Simulation summary

According to r²SCAN ΔSCF, the F_{i}–O_{F} center in cubic CaF2 (charge 0, atom: Ca with 7 F at 2.29 to 2.34 Å and 1 O at 2.67 Å, 2.7 Å from the defect) (remark: such values missed their lab check, which had only other elements; the ground state's spin is unsure) has a Ca 2p core-level shift relative to the perfect crystal of 0.22 eV, a Ca 2p initial-state CLS vs. defect-free bulk of 0.26 eV and a core-hole screening component of the calcium 2p XPS chemical shift vs. the defect-free crystal of -0.04 eV. At the r²SCAN ΔSCF level, the Hf_{Al}–Ca_{Al} center in wurtzite AlN (charge 0, atom: Ca with 4 N at 2.19 to 2.23 Å, part of the defect) (remark: such values missed their lab check, which had only other elements) shows a Ca 2p BE shift referenced to the calcium-on-aluminum defect with charge -1 of 0.64 eV, an initial-state contribution to the Ca 2p core-level shift relative to substitutional Ca on the Al site in charge state -1 of 0.66 eV and a final-state relaxation contribution to the Ca 2p BE shift (reference: Ca on the Al sublattice at charge -1) of -0.02 eV. At the HSE06 ΔSCF on r²SCAN geometries level, the H_{i}–Ca_{Ga} center in monoclinic Ga2O3 (charge 0, on the Ga site with 6 O at 1.94 to 2.07 Å, atom: Ca with 6 O at 2.15 to 2.32 Å, part of the defect) (remark: such values missed their lab check, which had only other elements) shows a Ca 2p BE shift referenced to the calcium-on-gallium defect with charge -1 of 0.81 eV.